DFT results

## Tb2Ir2Cu (space group Immm), (112) surface
r²SCAN results
r²SCAN adsorption energy of CO: -2.52 eV

## (102)-oriented WGe2 surface (space group Pnma, #62)
r²SCAN results
r²SCAN adsorption energy of CO: -1.497 eV

## SrAg4Ga8 (space group I4/mmm, #139)
r²SCAN results
r²SCAN adsorption energy of CO: -0.38 eV
r²SCAN adsorption energy difference ΔE_H − ΔE_CO: 0.29 eV

## (130)-oriented TaIrZn surface (space group Cmcm, #63)
r²SCAN results
r²SCAN adsorption energy of CO: -1.93 eV

## (100)-oriented TaPt3 surface (space group P21/m, #11)
r²SCAN results
r²SCAN adsorption energy of CO: -1.55 eV

## Ba8ZrNb19O36 (space group P4/mmm), (001) surface
r²SCAN results
r²SCAN adsorption energy of CO: -0.998 eV

## (110)-oriented beta-NiAl surface
r²SCAN results
r²SCAN adsorption energy of CO: -1.21 eV

## SrPd4Si4 (space group I4/m, #87)
r²SCAN results
remark: −0.55 eV on another face
r²SCAN adsorption energy of CO: -1.17 eV

## (100)-oriented YCoNi surface (space group Imma, #74), slab: large
r²SCAN results
r²SCAN adsorption energy of CO: -3.333 eV

## (101)-oriented γ-TiAl surface
r²SCAN results
r²SCAN adsorption energy of CO: -2.098 eV